Calculated properties

| Compound | System | Functional | Work function at a coverage of 0.9 per nm² [eV] | Average net Bader charge on each adsorbate at 0.9 nm^-2 [e] | Work function at a coverage of 2.6 per nm² [eV] | Average net Bader charge on each adsorbate at 2.6 nm^-2 [e] | Work function at a coverage of 5.1 per nm² [eV] | Average net Bader charge on each adsorbate at 5.1 nm^-2 [e] |
|---|---|---|---|---|---|---|---|---|
| CH3O-covered Co/Si-terminated CoSi(100) | cell cross-section 1.17 nm^2 | rev-vdW-DF2 | 4.46 | -0.77 | 4.00 | -0.78 | 3.66 | -0.78 |